Q: What does LDA give for Ca2NF (Fd-3m) (remark: doubtful: it includes the strain energy of another functional's geometry)?
A: The formation energy is -2.35 eV per atom.

Task: estimate the LDA result for orthorhombic Zn4NiPtScLa (Amm2, No. 38) (remark: doubtful: it includes the strain energy of another functional's geometry).
Answer: formation energy -0.48 eV per atom

Q: What does r2SCAN give for Ti5Mo3Al4N4 (P3m1)?
A: The formation energy is -0.92 eV per atom.

Experimentally, Li2S (Fm-3m) has a formation enthalpy of -441.4 kJ/mol (298.15 K).
Task: estimate the PET-OMat-S (machine-learned potential) result for Li2S (P63/mmc).
Answer: formation energy -1.19 eV per atom

Task: estimate the PET-OMat-S (machine-learned potential) result for CaTi2In4 (I4/mmm).
Answer: formation energy -0.24 eV per atom

Task: estimate the LDA result for tetragonal KRb4I5 (I4/mmm, No. 139) (remark: doubtful: it includes the strain energy of another functional's geometry).
Answer: formation energy -1.79 eV per atom

Task: estimate the LDA result for tetragonal AlNiS2 (I-42d, No. 122) (remark: doubtful: it includes the strain energy of another functional's geometry).
Answer: formation energy -0.90 eV per atom

Task: estimate the LDA result for tetragonal AgNi2Si (P4/mmm, No. 123) (remark: doubtful: it includes the strain energy of another functional's geometry).
Answer: formation energy -0.28 eV per atom